triclinic K₂NbBrCl₆ (space group P1) / r2SCAN+rVV10 / E_f -1.75 eV atom⁻¹
hexagonal Ti₂RhAl₃ (space group P6₃/mmc) / r2SCAN meta-GGA / E_f -0.68 eV atom⁻¹
monoclinic Zn₂FeSbO₆ (space group P2₁/m) / r2SCAN+U / E_f -1.64 eV atom⁻¹
trigonal Na₂UF₆ (space group P321) / r2SCAN+U / E_f -3.60 eV atom⁻¹
orthorhombic RbErZnS₃ (space group Cmcm) / r2SCAN+rVV10 / E_f -1.78 eV atom⁻¹
hexagonal Co₆NiAs₄ (space group P-6m2) / r2SCAN meta-GGA / E_f -0.04 eV atom⁻¹
SrCuPuSe3 (space group Cmcm) / r2SCAN+rVV10 / E_f -1.67 eV atom⁻¹
C10H8Cu2N8 (space group P21/c) / r2SCAN+rVV10 / E_f 0.15 eV atom⁻¹
orthorhombic Sr₄PdZn₃ (space group Pmm2) / r2SCAN meta-GGA / E_f -0.33 eV atom⁻¹
tetragonal Ti₃TaRh₂ (space group P4/mmm) / r2SCAN meta-GGA / E_f -0.58 eV atom⁻¹
MgAg6Al5 (space group Cmmm) / r2SCAN meta-GGA / E_f -0.02 eV atom⁻¹
trigonal BaLuIO₆ (space group P312) / r2SCAN meta-GGA / E_f -2.07 eV atom⁻¹
orthorhombic Ni₅Pt₆Sn (space group Immm) / r2SCAN meta-GGA / E_f -0.18 eV atom⁻¹
cubic MnNiCuGa (space group F-43m) / r2SCAN meta-GGA / E_f -0.20 eV atom⁻¹
triclinic Cu₃Ag (space group P-1) / r2SCAN meta-GGA / E_f 0.09 eV atom⁻¹
triclinic CsIrHF₆ (space group P1) / r2SCAN meta-GGA / E_f -2.02 eV atom⁻¹